Calculated properties

CaIrB in Cmce, No. 64
functional: DFT (r2SCAN)
volume: 18.0 Å³/atom